Relaxed structures from a DFT study of Rh on Hf's site in HfZrO4 (P21)

They can include metastable forms and reference structures, such as a clean host or a free molecule. Learned potentials proposed many of the starting structures, and made any amorphous part.

A periodic cell (Hf31O128RhZr32, charge -5), relaxed in r2SCAN:
192
Lattice="10.1016 -10.1551 -0.0009 -10.1016 -10.1551 0.0009 -10.097 0 -10.5312" pbc="T T T"
Hf -13.96 -15.235 -10.371
Hf -8.937 -15.131 -10.382
Hf -13.913 -10.17 -10.401
Hf -3.855 -10.171 -10.372
Hf -8.9 -10.122 -10.382
Hf -13.967 -5.093 -10.359
Hf -8.884 -5.016 -10.344
O -8.135 -2.498 -10.053
O -2.908 -11.998 -9.88
O -7.884 -11.918 -9.854
O -7.894 -6.922 -9.876
O -2.832 -6.887 -9.85
O -7.867 -16.763 -9.845
O -12.875 -11.966 -9.829
O -12.904 -6.856 -9.841
Rh -18.045 -10.637 -9.681
O -5.249 -13.963 -9.358
O -15.157 -8.883 -9.424
O -10.253 -8.856 -9.358
O -5.235 -8.88 -9.357
O -10.299 -13.881 -9.323
O -10.351 -3.859 -9.319
O -5.245 -3.829 -9.314
O -10.265 -16.39 -9.151
O -10.247 -11.373 -9.156
O -0.3 -8.742 -9.184
O -5.195 -16.501 -9.057
O -15.175 -11.479 -9.138
O -0.407 -11.531 -9.117
O -5.246 -11.419 -9.134
O -5.209 -6.355 -9.131
O -10.261 -6.348 -9.141
O -7.484 -18.957 -8.814
O -12.98 -14.548 -8.613
O -2.9 -14.536 -8.591
O -7.925 -14.415 -8.608
O -2.917 -9.492 -8.602
O -12.908 -9.447 -8.633
O -7.92 -9.445 -8.623
O -7.997 -4.574 -8.516
Zr -8.923 -2.504 -8.162
Zr -8.924 -17.703 -8.147
Zr -3.839 -12.678 -8.087
Zr -8.896 -12.633 -8.07
Zr -13.956 -7.639 -8.07
Zr -8.88 -7.574 -8.094
Zr -3.825 -7.619 -8.091
Zr -13.924 -12.705 -8.046
Zr -16.431 -10.308 -7.869
Zr -11.245 -10.125 -7.753
Zr -1.089 -10.119 -7.809
Zr -11.257 -15.192 -7.727
Zr -6.237 -15.206 -7.738
Zr -6.201 -10.12 -7.744
Zr -11.261 -5.054 -7.743
Zr -6.219 -5.076 -7.719
O -12.21 -11.982 -7.202
O -2.191 -11.992 -7.159
O -7.191 -11.942 -7.189
O -7.151 -6.962 -7.212
O -12.23 -6.915 -7.206
O -2.145 -6.882 -7.2
O -7.12 -2.069 -7.201
O -7.262 -16.918 -7.116
O -9.897 -13.926 -6.667
O -4.866 -13.942 -6.674
O -14.933 -8.864 -6.675
O -9.887 -8.861 -6.712
O -4.838 -8.872 -6.679
O 0.268 -8.844 -6.657
O -9.914 -3.789 -6.64
O -4.82 -3.827 -6.65
O -4.848 -16.484 -6.455
O -9.927 -16.448 -6.454
O -14.922 -11.445 -6.47
O -9.874 -11.401 -6.498
O -4.839 -11.396 -6.479
O 0.19 -11.382 -6.475
O -9.878 -6.333 -6.473
O -4.828 -6.35 -6.459
O -2.194 -14.491 -5.967
O -12.277 -9.415 -5.983
O -7.218 -9.405 -5.988
O -2.169 -9.383 -5.989
O 2.851 -9.444 -6.043
O -2.184 -4.317 -5.963
O -7.247 -14.428 -5.948
O -7.19 -4.422 -5.913
Hf -6.218 -17.789 -5.507
Hf -1.156 -12.676 -5.466
Hf -11.25 -7.606 -5.453
Hf -1.156 -7.601 -5.453
Hf -11.248 -12.665 -5.438
Hf -6.207 -12.652 -5.434
Hf -6.202 -7.609 -5.434
Hf -6.193 -2.56 -5.44
Hf -8.898 -15.214 -5.09
Hf -3.872 -15.221 -5.104
Hf -13.984 -10.134 -5.135
Hf -8.905 -10.134 -5.126
Hf -3.841 -10.139 -5.114
Hf 1.185 -10.124 -5.133
Hf -8.917 -5.065 -5.095
Hf -3.855 -5.077 -5.091
O -2.819 -17.013 -4.583
O -7.893 -11.937 -4.572
O -2.821 -11.93 -4.56
O 2.218 -11.948 -4.603
O -7.878 -6.872 -4.585
O -2.824 -6.867 -4.571
O 2.217 -6.879 -4.573
O -2.844 -1.8 -4.589
O -5.237 -13.944 -4.071
O -0.192 -13.945 -4.066
O -10.268 -8.878 -4.148
O -5.217 -8.87 -4.08
O -0.183 -8.86 -4.074
O 4.843 -8.88 -4.092
O -5.224 -3.813 -4.061
O -0.18 -3.784 -4.06
O -5.202 -16.499 -3.873
O -0.156 -16.495 -3.857
O -10.292 -11.399 -3.944
O -5.204 -11.411 -3.898
O -0.159 -11.403 -3.881
O 4.882 -11.41 -3.878
O -0.163 -6.327 -3.859
O -5.21 -6.338 -3.848
O -2.892 -19.587 -3.377
O 2.171 -14.497 -3.351
O -7.931 -9.443 -3.413
O -2.859 -9.43 -3.361
O 2.167 -9.441 -3.374
O -7.942 -14.554 -3.323
O -2.888 -14.507 -3.349
O -2.871 -4.364 -3.348
Zr -3.839 -17.763 -2.816
Zr -3.871 -12.657 -2.808
Zr 1.207 -12.665 -2.831
Zr -8.936 -12.627 -2.769
Zr -8.886 -7.632 -2.776
Zr -3.874 -7.603 -2.771
Zr 1.208 -7.582 -2.814
Zr -3.86 -2.521 -2.808
Zr -6.214 -15.224 -2.481
Zr -1.177 -15.22 -2.471
Zr -11.242 -10.15 -2.473
Zr -1.155 -10.12 -2.49
Zr 3.884 -10.121 -2.495
Zr -6.25 -10.136 -2.42
Zr -6.226 -5.071 -2.438
Zr -1.167 -5.054 -2.448
O -7.14 -12.057 -1.97
O 2.9 -11.949 -1.952
O 2.941 -6.958 -1.968
O -2.187 -17.002 -1.926
O -2.147 -11.949 -1.938
O -2.135 -6.907 -1.931
O -7.224 -6.822 -1.914
O -2.217 -1.813 -1.914
O -10.097 -8.737 -1.571
O -4.835 -13.947 -1.401
O 0.178 -13.913 -1.431
O -9.959 -11.45 -1.365
O -4.801 -8.9 -1.439
O 0.218 -8.861 -1.426
O 5.244 -8.873 -1.429
O -4.855 -3.794 -1.407
O 0.204 -3.817 -1.395
O -4.831 -16.496 -1.208
O 0.199 -16.435 -1.188
O -4.821 -11.41 -1.228
O 0.224 -11.387 -1.226
O 5.229 -11.401 -1.222
O -4.872 -6.349 -1.162
O 0.231 -6.324 -1.197
O -7.275 -9.256 -0.916
O -2.188 -14.462 -0.699
O 2.832 -14.389 -0.739
O -2.139 -9.403 -0.716
O 2.875 -9.41 -0.721
O 7.879 -9.409 -0.704
O 2.964 -4.511 -0.697
O -2.199 -4.353 -0.711
Hf -1.116 -17.811 -0.177
Hf -6.239 -12.706 -0.161
Hf -1.148 -12.658 -0.2
Hf 3.893 -12.669 -0.182
Hf -1.139 -7.583 -0.173
Hf 3.9 -7.601 -0.191
Hf -1.108 -2.475 -0.183
Hf -6.354 -7.719 -0.074

A periodic cell (Hf31O128RhZr32, charge -4, atomic moments summing to 1 μB), relaxed in r2SCAN:
192
Lattice="10.1016 -10.1551 -0.0009 -10.1016 -10.1551 0.0009 -10.097 0 -10.5312" pbc="T T T"
Hf -13.955 -15.251 -10.375
Hf -8.913 -15.191 -10.378
Hf -3.867 -10.166 -10.364
Hf -13.998 -10.14 -10.377
Hf -8.927 -10.133 -10.375
Hf -13.945 -5.035 -10.357
Hf -8.908 -5.061 -10.345
O -2.862 -11.978 -9.852
O -7.918 -6.934 -9.863
O -7.985 -2.346 -9.857
O -7.827 -16.883 -9.788
O -12.92 -11.943 -9.834
O -7.896 -11.915 -9.842
O -12.931 -6.853 -9.84
O -2.843 -6.889 -9.834
O -10.298 -8.874 -9.352
O -5.259 -8.881 -9.353
O -15.332 -8.831 -9.37
O -10.282 -13.916 -9.344
O -5.24 -13.937 -9.348
O -10.341 -3.851 -9.326
O -5.231 -3.829 -9.32
O -10.28 -11.395 -9.154
O -0.385 -8.754 -9.158
O -5.186 -16.452 -9.108
O -10.239 -16.426 -9.136
O -0.266 -11.506 -9.085
O -15.261 -11.439 -9.122
O -5.243 -11.416 -9.129
O -10.283 -6.361 -9.131
O -5.229 -6.36 -9.133
O -7.867 -19.468 -8.623
O -12.975 -14.533 -8.617
O -2.899 -14.53 -8.591
O -7.924 -14.448 -8.607
O -2.955 -9.505 -8.58
O -12.992 -9.428 -8.632
O -7.949 -9.449 -8.615
O -8.015 -4.553 -8.521
Zr -8.931 -17.791 -8.133
Zr -13.954 -12.698 -8.066
Zr -8.916 -12.652 -8.081
Zr -3.855 -12.67 -8.072
Zr -13.966 -7.59 -8.068
Zr -8.904 -7.593 -8.078
Zr -3.846 -7.625 -8.083
Zr -8.973 -2.551 -8.085
Zr -16.365 -10.144 -7.818
Zr -11.29 -10.127 -7.762
Zr -1.131 -10.132 -7.786
Zr -11.261 -15.223 -7.744
Zr -6.248 -15.215 -7.735
Zr -6.227 -10.13 -7.742
Zr -11.281 -5.076 -7.736
Zr -6.236 -5.087 -7.737
O -7.221 -17.018 -7.169
O -12.254 -11.972 -7.202
O -7.205 -11.963 -7.194
O -2.181 -12.008 -7.166
O -12.245 -6.917 -7.194
O -7.186 -6.942 -7.196
O -2.164 -6.889 -7.191
O -7.221 -1.826 -7.241
O -9.911 -13.949 -6.676
O -4.876 -13.948 -6.673
O -14.971 -8.875 -6.703
O -9.922 -8.878 -6.716
O -4.873 -8.873 -6.681
O -9.934 -3.814 -6.658
O -4.87 -3.804 -6.68
O 0.225 -8.879 -6.626
O -9.927 -16.49 -6.462
O -4.842 -16.493 -6.463
O -14.951 -11.424 -6.471
O -9.908 -11.416 -6.523
O -4.856 -11.401 -6.472
O 0.184 -11.41 -6.462
O -9.892 -6.349 -6.453
O -4.844 -6.337 -6.466
O -7.248 -14.486 -5.953
O -2.205 -14.497 -5.968
O -12.303 -9.41 -5.985
O -7.243 -9.405 -5.984
O -2.208 -9.39 -5.972
O 2.868 -9.424 -5.973
O -7.244 -4.345 -5.958
O -2.203 -4.319 -5.975
Hf -6.233 -17.77 -5.47
Hf -11.269 -12.678 -5.457
Hf -6.233 -2.519 -5.476
Hf -6.22 -12.668 -5.429
Hf -1.181 -12.686 -5.447
Hf -11.241 -7.618 -5.416
Hf -6.206 -7.607 -5.43
Hf -1.177 -7.618 -5.446
Hf -8.925 -15.239 -5.101
Hf -3.874 -15.225 -5.09
Hf -8.925 -10.167 -5.147
Hf -13.988 -10.138 -5.12
Hf -3.895 -10.132 -5.093
Hf 1.173 -10.13 -5.118
Hf -8.92 -5.102 -5.063
Hf -3.871 -5.061 -5.102
O -2.827 -17.02 -4.572
O -7.944 -12.008 -4.619
O -2.852 -11.932 -4.564
O 2.204 -11.932 -4.596
O -2.845 -6.859 -4.563
O 2.188 -6.9 -4.584
O -2.855 -1.791 -4.589
O -7.873 -6.899 -4.546
O -0.189 -13.96 -4.078
O -5.244 -13.946 -4.071
O -10.252 -8.902 -4.144
O -0.208 -8.875 -4.058
O 4.85 -8.87 -4.092
O -5.213 -8.825 -4.085
O -5.228 -3.76 -4.098
O -0.208 -3.805 -4.067
O -10.323 -11.426 -3.96
O -5.223 -16.493 -3.868
O -5.256 -11.39 -3.878
O -0.183 -11.412 -3.877
O 4.865 -11.395 -3.879
O -5.218 -6.295 -3.86
O -0.185 -6.341 -3.861
O -0.142 -16.52 -3.825
O -2.896 -19.591 -3.371
O -2.877 -14.513 -3.354
O 2.182 -14.45 -3.378
O -7.953 -9.581 -3.403
O 2.144 -9.445 -3.352
O -7.981 -14.609 -3.334
O -2.891 -9.435 -3.343
O -2.89 -4.357 -3.345
Zr -3.855 -17.759 -2.803
Zr -8.961 -12.682 -2.823
Zr -3.883 -12.662 -2.818
Zr 1.183 -12.664 -2.822
Zr -3.891 -7.606 -2.805
Zr 1.179 -7.596 -2.807
Zr -3.855 -2.495 -2.813
Zr -8.779 -7.736 -2.683
Zr -1.163 -15.253 -2.472
Zr -6.242 -15.22 -2.47
Zr -11.256 -10.164 -2.49
Zr -1.188 -10.139 -2.476
Zr 3.866 -10.123 -2.489
Zr -6.21 -4.964 -2.485
Zr -1.185 -5.064 -2.45
Zr -6.346 -10.23 -2.274
O -7.117 -12.257 -2.042
O 2.912 -6.957 -1.963
O -2.209 -17 -1.907
O -2.139 -11.984 -1.948
O 2.894 -11.962 -1.948
O -2.153 -6.916 -1.935
O -7.211 -6.633 -1.932
O -2.199 -1.824 -1.905
O -10.144 -8.759 -1.575
O -4.832 -13.978 -1.408
O 0.189 -13.944 -1.43
O -9.923 -11.464 -1.368
O -4.882 -8.883 -1.377
O 0.18 -8.877 -1.414
O 5.22 -8.871 -1.427
O -4.838 -3.755 -1.399
O 0.21 -3.828 -1.389
O -4.857 -16.505 -1.205
O 0.209 -16.478 -1.157
O -4.771 -11.443 -1.239
O 0.205 -11.405 -1.214
O 5.227 -11.39 -1.217
O -4.82 -6.298 -1.213
O 0.202 -6.344 -1.194
O -7.486 -8.832 -1.074
O -2.189 -14.475 -0.693
O 2.855 -14.393 -0.708
O -2.202 -9.412 -0.707
O 2.849 -9.418 -0.713
O 7.858 -9.422 -0.705
O 2.93 -4.509 -0.673
O -2.179 -4.335 -0.704
Hf -1.135 -17.826 -0.172
Hf -6.201 -12.734 -0.188
Hf -1.177 -12.681 -0.194
Hf 3.882 -12.654 -0.17
Hf -1.174 -7.605 -0.179
Hf 3.879 -7.609 -0.19
Hf -6.222 -7.51 -0.208
Hf -1.083 -2.462 -0.172
Rh -7.85 -10.542 -0.028

A periodic cell (Hf15O64RhZr16, charge +3, net moment 2 μB), relaxed in HSE06 with forces of up to 0.40 eV/Å left:
96
Lattice="-0.0046 0 10.5321 10.0993 0 5.2652 -0.0023 10.1551 5.266" pbc="T T T"
O 2.14 0.698 1.76
Zr 1.16 2.627 2.516
O 2.866 3.276 3.353
O 0.169 1.281 3.826
O 0.176 6.382 3.848
O 5.25 1.267 3.862
O 0.189 3.835 4.055
O 7.928 0.744 4.547
O 2.815 0.753 4.477
O 2.839 5.846 4.542
Hf 3.876 2.54 5.095
Hf 6.26 0.003 5.435
Hf 1.17 5.101 5.444
O 2.13 8.523 5.937
O 2.207 3.307 6.008
O 7.236 3.267 5.992
O 4.869 1.251 6.448
O 9.985 1.206 6.452
O 4.88 6.339 6.459
O 4.867 3.795 6.687
O 2.203 0.748 7.23
O 7.232 0.745 7.191
O 7.242 5.82 7.169
O 2.207 5.897 7.151
Zr 6.223 2.541 7.743
Zr 1.192 2.568 7.731
Zr 6.261 7.602 7.714
Zr 1.161 7.614 7.776
Zr 3.877 5.095 8.039
Zr 8.909 5.094 8.06
Zr 3.968 10.11 8.122
O 7.915 3.28 8.624
O 7.964 8.35 8.603
O 2.866 8.365 8.586
O 2.855 3.273 8.655
O 5.076 1.268 9.131
O 0.187 6.345 9.113
O 5.225 6.354 9.095
O 0.229 1.229 9.223
O 0.174 3.797 9.317
O 5.247 3.829 9.32
O 5.247 8.892 9.31
O 0.181 8.892 9.351
O 2.596 0.639 9.809
O 7.862 0.769 9.821
O 2.85 5.813 9.803
O 7.909 5.83 9.812
Hf 3.908 2.642 10.384
Hf 8.911 2.555 10.368
Hf 3.878 7.585 10.351
Hf 8.907 7.608 10.36
Hf 1.181 5.056 10.687
Hf 6.242 5.085 10.694
Hf 1.172 10.141 10.718
O 2.235 8.389 11.25
O 7.256 8.362 11.249
O 2.187 3.251 11.279
O 7.231 3.273 11.255
O 4.731 1.24 11.741
O 4.871 6.347 11.732
O 9.911 1.273 11.77
O 9.915 6.388 11.755
O 4.862 3.808 11.932
O 9.921 3.828 11.939
O 4.901 8.868 11.925
O 9.927 8.948 11.901
O 2.18 5.786 12.434
O 7.172 0.721 12.461
O 7.224 5.796 12.45
Zr 6.236 2.554 13.011
Zr 1.223 7.585 12.991
Zr 6.255 7.596 12.998
Zr 3.904 10.083 13.237
Zr 8.9 0.006 13.327
Zr 3.87 5.093 13.333
Zr 8.915 5.082 13.328
Zr 8.868 10.152 13.384
O 7.927 3.246 13.885
O 2.909 8.303 13.859
O 7.957 8.333 13.866
O 5.218 6.36 14.391
O 5.225 3.811 14.582
O 5.244 8.889 14.58
O 0.212 8.954 14.664
O 7.906 5.811 15.079
Hf 8.905 2.536 15.621
Hf 3.897 7.6 15.603
Hf 8.921 7.592 15.654
Hf 6.232 5.059 15.964
Rh 1.069 10.069 16.028
Hf 6.199 10.149 15.977
O 7.248 8.376 16.5
O 9.928 6.321 16.993
O 9.891 3.769 17.218
O 4.863 8.861 17.202
O 9.951 8.874 17.255

A periodic cell (Hf15O64RhZr16, charge +2, net moment 3 μB), relaxed in HSE06 with forces of up to 0.16 eV/Å left:
96
Lattice="-0.0046 0 10.5321 10.0993 0 5.2652 -0.0023 10.1551 5.266" pbc="T T T"
O 2.091 0.591 1.989
Zr 1.165 2.543 2.454
O 2.858 3.251 3.316
O 0.097 1.284 3.754
O 5.221 1.276 3.839
O 0.193 6.426 3.868
O 0.189 3.842 4.034
O 2.831 0.756 4.532
O 7.863 0.766 4.522
O 2.851 5.84 4.544
Hf 3.856 2.544 5.089
Hf 6.236 0.018 5.414
Hf 1.168 5.097 5.433
O 2.198 8.378 5.949
O 2.193 3.317 5.957
O 7.226 3.254 5.979
O 10.051 1.205 6.272
O 4.861 1.255 6.443
O 4.898 6.323 6.457
O 4.866 3.787 6.693
O 2.177 0.74 7.231
O 7.234 0.754 7.172
O 2.185 5.826 7.18
O 7.254 5.829 7.17
Zr 6.223 2.533 7.73
Zr 1.15 2.576 7.703
Zr 6.261 7.607 7.731
Zr 1.178 7.547 7.86
Zr 3.869 5.065 8.046
Zr 8.929 5.099 8.06
Zr 3.909 10.138 8.096
O 2.851 3.25 8.642
O 7.889 3.315 8.605
O 2.876 8.334 8.598
O 7.96 8.343 8.626
O 5.017 1.253 9.118
O 5.228 6.341 9.096
O 0.165 6.353 9.157
O 5.236 3.819 9.323
O 0.171 3.86 9.31
O 5.24 8.888 9.313
O 0.161 8.887 9.404
O 7.806 0.79 9.778
O 2.836 5.821 9.805
O 7.924 5.848 9.815
O 2.453 0.619 9.949
Hf 8.902 2.564 10.328
Hf 3.892 2.635 10.383
Hf 3.886 7.584 10.352
Hf 8.921 7.642 10.372
Hf 6.176 0.014 10.706
Hf 1.167 5.057 10.706
Hf 6.254 5.087 10.682
Hf 1.18 10.144 10.703
O 7.221 3.284 11.239
O 2.191 3.276 11.256
O 2.245 8.382 11.265
O 7.283 8.404 11.275
O 9.92 1.265 11.606
O 4.745 1.252 11.723
O 4.877 6.346 11.724
O 9.924 6.389 11.764
O 4.855 3.814 11.925
O 9.885 3.834 11.919
O 4.888 8.872 11.931
O 10.011 8.896 12.037
O 7.174 0.768 12.427
O 2.18 5.815 12.444
O 7.229 5.824 12.432
Zr 6.221 2.567 13.004
Zr 1.226 7.608 13.004
Zr 6.258 7.608 12.988
Zr 3.864 10.092 13.221
Zr 8.882 0.043 13.287
Zr 3.853 5.074 13.325
Zr 8.904 5.098 13.33
Zr 8.849 10.139 13.369
O 7.854 3.349 13.892
O 2.89 8.337 13.904
O 7.943 8.337 13.893
O 10.048 1.443 14.127
O 5.228 6.347 14.366
O 5.194 3.82 14.588
O 5.263 8.885 14.562
O 0.191 9.073 14.782
O 7.89 5.849 15.085
Hf 8.923 2.525 15.553
Hf 3.978 7.565 15.584
Hf 8.904 7.607 15.685
Hf 6.255 5.029 15.966
Rh 1.21 9.951 16.242
O 7.249 8.417 16.532
O 9.922 6.332 17.017
O 9.891 3.761 17.206
O 4.845 8.861 17.194
O 9.963 8.877 17.295

A periodic cell (Hf15O64RhZr16, charge +1, net moment 2 μB), relaxed in HSE06 with forces of up to 0.17 eV/Å left:
96
Lattice="-0.0046 0 10.5321 10.0993 0 5.2652 -0.0023 10.1551 5.266" pbc="T T T"
O 2.099 0.586 1.98
Zr 1.156 2.544 2.443
O 2.862 3.236 3.31
O 0.12 1.29 3.781
O 5.22 1.274 3.838
O 0.188 6.402 3.864
O 0.186 3.838 4.038
O 2.84 0.747 4.536
O 7.865 0.761 4.531
O 2.863 5.803 4.552
Hf 3.854 2.544 5.087
Hf 6.235 0.014 5.421
Hf 1.163 5.102 5.435
O 2.181 3.302 5.951
O 7.222 3.259 5.974
O 2.18 8.274 5.954
O 10.01 1.235 6.333
O 4.853 1.258 6.448
O 4.881 6.33 6.463
O 4.861 3.795 6.691
O 2.169 0.734 7.223
O 7.222 0.749 7.18
O 2.172 5.798 7.196
O 7.236 5.815 7.175
Zr 6.214 2.535 7.727
Zr 1.149 2.575 7.71
Zr 6.256 7.609 7.732
Zr 1.197 7.585 7.799
Zr 8.884 0.009 8.071
Zr 3.867 5.067 8.057
Zr 8.922 5.104 8.063
Zr 3.905 10.129 8.09
O 2.858 3.236 8.637
O 7.893 3.301 8.6
O 2.887 8.319 8.62
O 7.957 8.336 8.615
O 5.039 1.257 9.12
O 5.229 6.343 9.104
O 0.179 6.371 9.147
O 5.233 3.816 9.328
O 0.173 3.865 9.316
O 5.243 8.887 9.324
O 0.175 8.902 9.36
O 7.826 0.781 9.78
O 2.851 5.806 9.825
O 7.921 5.847 9.819
O 2.506 0.608 9.949
Hf 8.903 2.562 10.332
Hf 3.882 2.617 10.387
Hf 3.877 7.593 10.364
Hf 8.952 7.663 10.359
Hf 6.188 0.007 10.705
Hf 1.16 5.079 10.71
Hf 6.25 5.094 10.689
Hf 1.175 10.154 10.694
O 7.22 3.283 11.234
O 2.185 3.281 11.251
O 2.223 8.378 11.262
O 7.281 8.393 11.264
O 9.916 1.273 11.624
O 4.759 1.252 11.724
O 4.872 6.348 11.733
O 9.907 6.387 11.763
O 4.854 3.812 11.926
O 9.885 3.835 11.924
O 4.884 8.879 11.941
O 10.001 8.918 11.983
O 7.185 0.761 12.432
O 7.222 5.817 12.443
O 2.167 5.819 12.457
Zr 6.224 2.563 13.003
Zr 1.195 7.643 13.026
Zr 6.252 7.614 12.998
Zr 3.851 10.098 13.25
Zr 8.903 0.036 13.302
Zr 3.848 5.079 13.326
Zr 8.913 5.11 13.335
O 7.859 3.345 13.888
O 2.907 8.32 13.873
O 7.946 8.352 13.875
O 10.06 1.441 14.152
O 5.224 6.348 14.371
O 5.198 3.817 14.588
O 5.247 8.886 14.58
O 0.223 9.03 14.7
O 7.892 5.857 15.087
Hf 8.928 2.525 15.571
Hf 3.921 7.581 15.608
Hf 8.919 7.626 15.659
Hf 6.241 5.046 15.961
Rh 1.24 9.973 16.224
O 7.25 8.402 16.519
O 9.912 6.354 17.02
O 9.893 3.791 17.207
O 4.861 8.867 17.21
O 9.944 8.892 17.252

A periodic cell (Hf15O64RhZr16, net moment 1 μB), relaxed in HSE06 with forces of up to 0.15 eV/Å left:
96
Lattice="-0.0046 0 10.5321 10.0993 0 5.2652 -0.0023 10.1551 5.266" pbc="T T T"
O 2.183 0.677 1.935
Zr 1.18 2.53 2.432
O 2.869 3.242 3.322
O 0.146 1.282 3.786
O 5.227 1.272 3.847
O 0.187 6.387 3.864
O 0.187 3.83 4.048
O 2.853 0.744 4.54
O 7.87 0.746 4.543
O 2.865 5.803 4.561
Hf 3.862 2.539 5.095
Hf 1.184 0.001 5.419
Hf 6.222 0.011 5.439
Hf 1.171 5.09 5.438
O 2.189 3.297 5.956
O 7.23 3.26 5.974
O 2.2 8.306 5.968
O 10.008 1.23 6.36
O 4.853 1.269 6.468
O 4.883 6.335 6.469
O 4.867 3.803 6.695
O 2.164 0.728 7.189
O 7.235 0.746 7.183
O 2.177 5.802 7.197
O 7.233 5.802 7.186
Zr 6.215 2.536 7.736
Zr 1.157 2.557 7.717
Zr 6.252 7.607 7.739
Zr 1.194 7.597 7.781
Zr 8.91 0.007 8.05
Zr 3.867 5.061 8.074
Zr 8.923 5.093 8.072
Zr 3.898 10.147 8.07
O 2.862 3.239 8.621
O 7.902 3.287 8.605
O 2.884 8.335 8.616
O 7.957 8.324 8.614
O 5.133 1.25 9.119
O 5.228 6.338 9.111
O 0.177 6.369 9.136
O 5.215 3.794 9.341
O 0.179 3.856 9.326
O 0.184 8.899 9.337
O 5.249 8.882 9.331
O 7.87 0.759 9.789
O 2.845 5.823 9.823
O 7.915 5.83 9.825
O 2.703 0.675 9.9
Hf 8.916 2.552 10.338
Hf 3.834 2.52 10.385
Hf 3.877 7.609 10.371
Hf 8.955 7.659 10.358
Hf 6.22 0.004 10.704
Hf 1.164 5.088 10.714
Hf 6.234 5.071 10.694
O 7.237 3.278 11.239
O 2.191 3.312 11.25
O 2.205 8.364 11.253
O 7.271 8.382 11.258
O 9.926 1.272 11.637
O 4.849 1.261 11.74
O 4.868 6.347 11.731
O 9.913 6.374 11.755
O 4.862 3.802 11.947
O 9.898 3.826 11.937
O 4.869 8.888 11.959
O 9.983 8.901 11.954
O 7.222 0.749 12.438
O 7.219 5.81 12.448
O 2.167 5.818 12.466
Zr 6.227 2.552 13.001
Zr 1.188 7.648 13.025
Zr 6.239 7.622 12.995
Zr 8.919 0.022 13.314
Zr 3.853 5.073 13.325
Zr 8.91 5.101 13.335
Zr 3.812 10.131 13.334
O 7.877 3.329 13.89
O 2.905 8.307 13.877
O 7.946 8.347 13.867
O 10.088 1.417 14.184
O 5.226 6.345 14.372
O 5.209 3.812 14.598
O 5.255 8.877 14.595
O 0.232 8.991 14.656
O 7.898 5.848 15.093
Hf 8.934 2.516 15.587
Hf 3.921 7.587 15.614
Hf 8.923 7.627 15.644
Hf 6.241 5.049 15.966
Rh 1.256 9.979 16.183
O 7.252 8.377 16.519
O 9.906 6.355 17.021
O 9.899 3.789 17.212
O 4.873 8.872 17.216
O 9.934 8.892 17.229

A periodic cell (Hf15O64RhZr16, charge -1), relaxed in HSE06 with forces of up to 0.12 eV/Å left:
96
Lattice="-0.0046 0 10.5321 10.0993 0 5.2652 -0.0023 10.1551 5.266" pbc="T T T"
O 2.171 0.669 1.96
Zr 1.166 2.527 2.412
Zr 3.891 0.005 2.797
O 2.874 3.223 3.314
O 0.168 1.291 3.81
O 5.228 1.277 3.852
O 0.19 6.383 3.864
O 0.188 3.834 4.047
O 2.87 0.73 4.561
O 7.863 0.744 4.552
O 2.882 5.766 4.564
Hf 3.861 2.54 5.093
Hf 1.183 0.008 5.421
Hf 6.209 0.014 5.447
Hf 1.177 5.088 5.439
O 2.179 3.278 5.948
O 2.197 8.179 5.943
O 7.234 3.266 5.97
O 9.925 1.289 6.429
O 4.848 1.283 6.479
O 4.882 6.339 6.468
O 4.867 3.812 6.689
O 2.151 0.719 7.192
O 7.217 0.735 7.191
O 2.162 5.761 7.214
O 7.228 5.801 7.187
Zr 6.217 2.543 7.734
Zr 1.153 2.551 7.723
Zr 6.244 7.614 7.736
Zr 1.203 7.605 7.755
Zr 8.928 0.034 8.036
Zr 3.87 5.063 8.081
Zr 8.924 5.101 8.07
O 2.868 3.243 8.604
O 7.915 3.28 8.598
O 2.889 8.335 8.608
O 7.949 8.319 8.61
O 5.197 1.261 9.122
O 5.232 6.345 9.114
O 0.179 6.378 9.132
O 5.215 3.797 9.337
O 0.185 3.864 9.329
O 0.188 8.912 9.325
O 5.248 8.887 9.324
O 7.892 0.754 9.797
O 2.851 5.827 9.829
O 7.915 5.82 9.825
O 2.811 0.688 9.874
Hf 8.924 2.555 10.343
Hf 3.811 2.483 10.364
Hf 3.878 7.621 10.373
Hf 8.952 7.657 10.359
Hf 6.226 0.013 10.699
Hf 1.162 5.105 10.715
Hf 6.227 5.068 10.697
O 2.192 3.315 11.241
O 7.24 3.276 11.233
O 2.189 8.354 11.241
O 7.256 8.375 11.246
O 9.924 1.277 11.644
O 4.861 1.269 11.747
O 4.863 6.349 11.728
O 9.908 6.363 11.75
O 9.899 3.824 11.938
O 4.876 3.808 11.957
O 4.861 8.892 11.954
O 9.948 8.884 11.959
O 7.224 0.745 12.441
O 7.22 5.813 12.447
O 2.162 5.818 12.472
Zr 6.231 2.555 13.004
Zr 6.235 7.633 12.989
Zr 1.181 7.662 13.028
Zr 8.922 0.026 13.327
Zr 3.851 5.065 13.318
Zr 8.911 5.102 13.335
Zr 3.803 10.154 13.382
O 7.875 3.339 13.885
O 2.909 8.298 13.864
O 7.94 8.352 13.861
O 10.077 1.428 14.185
O 5.232 6.339 14.363
O 5.211 3.812 14.601
O 5.261 8.882 14.591
O 0.214 8.968 14.646
O 7.902 5.854 15.094
Hf 8.944 2.515 15.601
Hf 3.919 7.586 15.606
Hf 8.925 7.644 15.628
Hf 6.241 5.053 15.962
Rh 1.248 9.918 16.214
O 7.248 8.375 16.515
O 9.903 6.379 17.02
O 9.908 3.832 17.206
O 4.867 8.879 17.208
O 9.925 8.905 17.222
